DFT results

- indium monotelluride (InTe), 2D sheet, parallel bilayer, Te-on-Te stacking: PBE+D3(BJ) bilayer binding energy 0.176 J/m²